[PET-OMat-S (machine-learned potential)] LaCu₃Sn₂ (P6/mmm, no. 191): lowest optical phonon at the zone centre (negative if imaginary) = -51.59 cm⁻¹
[PBEsol+D3] ordered Cd₀.₅Hg₀.₅S₀.₅Te₀.₅ (R3m, no. 160), pressure: 1 GPa: lowest optical phonon at the zone centre (negative if imaginary) = 15.08 cm⁻¹
[MACE-MPA-0 (machine-learned potential)] MgAgAs-type LuAuSn, pressure: 2 GPa: lowest optical phonon at the zone centre (negative if imaginary) = 119.8 cm⁻¹
[PW91] GaInAsN (R3m, no. 160): lowest optical phonon at the zone centre (negative if imaginary) = 49.35 cm⁻¹
[r²SCAN] ScGa₃C₃ (P6̄m2, no. 187), same cell size and shape as ScIn₃C₃: lowest optical phonon at the zone centre (negative if imaginary) = -65.00 cm⁻¹
[PBE] HfSiC₂ (R3m, no. 160): lowest optical phonon at the zone centre (negative if imaginary) = 131.2 cm⁻¹, mean electronic relative permittivity = 11.86, long-wavelength refractive index (mean over directions) = 3.443
[GFN1-xTB (tight binding)] wurtzite SiGe (P63mc), -1.5% uniaxial strain along [11-20]: lowest optical phonon at the zone centre (negative if imaginary) = 61.50 cm⁻¹
[PBE+D3(BJ)] ordered InSe₀.₅S₀.₅ (Pm, no. 6), -1% axial strain in the [100] direction: lowest optical phonon at the zone centre (negative if imaginary) = 40.10 cm⁻¹